r²SCAN+rVV10 predicts that a full inhibitor layer of acetic acid (bound by AcOH + OH* → C2H3O2* + H2O) on wurtzite-structure (B4) CoO(0001) with 5.7 bridging OH per nm², standing in for the native oxide of cobalt (1.40 nm² slab cell, inhibitor loading 5.7 molecules/nm²) has a ⟨d(O–Co)⟩ for bonds to the surface of 1.95 Å, a mean Q_Bader of a molecule's largest adsorbed fragment of -0.71 e and a μ_cell(inhibited) − μ_cell(uninhibited), positive for the positive end outward of 0.22 e Å.